DFT results

C-site Si near the boundary between SiO2 and polar-face 4H-SiC, interface 2: SiO2 on the (000-1) C-polar face of 4H-SiC, site 3.0 Å into the 4H-SiC, 4 Si neighbours | HSE06 (remark: one site in one model; one charge is only metastable; this method missed its lab check; includes rebonding) | vertical level above valence band of 4H-SiC (charge -1 to 0): 1.43 eV | relaxation energy after the vertical transition (charge -1 to 0): 2.15 eV | mass-weighted displacement ΔQ between the charge states (0/-1): 6.5 amu^½ Å